compound & space group & theory & magnetic moment [Bohr magnetons per atom] \\
\hline
Al2TiS4 & P4122 & r²SCAN+rVV10 & 0.0 \\